Computed values

In2GaAlO6 (P-6m2), neutral Al-on-In antisite (Al_In), 30 atoms per supercell by DFT-PBEsol => mean outward NN displacement Δr around the defect -0.189 angstrom, largest displacement of a host atom 0.191 angstrom
Ga2AlAs2Sb (010) surface (Imm2), 4.1 Å thick film by HSEsol => calculated band gap 1.8 eV